First-principles data

compound	case	method	remark	⁶⁹Ga isotropic hyperfine coupling [MHz]	axial hyperfine coupling constant b of ⁶⁹Ga (with A∥ = a + 2b) [MHz]
GaAs	Zn–Ga defect pair (Zn_Ga–Ga_As), charge 0, spin 1/2, about Cs symmetry, nucleus: Ga with 4 As at 2.45 to 2.46 Å, 6.16 Å from the atom with the most spin, mean of 2 alike	r2SCAN on HSE06 geometries	probably depends on the cell's size; the isotropic part lacks core polarization; in a test radical the isotropic part was over 25% off the all-electron value	12.9	6.01
β-Ga2O3	Li–Al defect pair (Li_Ga–Al_Ga), charge 0, spin 1, on the Ga site with 4 O at a mean 1.84 Å and the Ga site with 6 O at a mean 2.00 Å, about C1 symmetry, nucleus: Ga with 4 O at 1.81 to 1.89 Å, 1.89 Å from the atom with the most spin	PBEsol on HSE06 geometries	the isotropic part lacks core polarization	-35.6	0.70
GaN	Mo interstitial (Mo_i), charge +1, spin 1/2, about C3v symmetry, nucleus: Ga with 4 N at 1.92 to 1.95 Å, 4.13 Å from the atom with the most spin, mean of 3 alike	r2SCAN on HSE06 geometries	the isotropic part lacks core polarization; in a test radical the isotropic part was over 25% off the all-electron value	-8.41	0.86